DFT results

formula; case; method; remark; Fermi contact coupling of 29Si at the atom carrying the most spin, charge state 0 [MHz]
Si dangling bond (backed by two Si and one O) with added S near the interface of SiO2 on Si0.75Ge0.25(001) strained to Si; 0.8 Å from interface 2 on the Si0.75Ge0.25 side; hybrid DFT (HSE06); "one site in one model; the passivant also bonds to other atoms; this method missed its lab check"; -255.3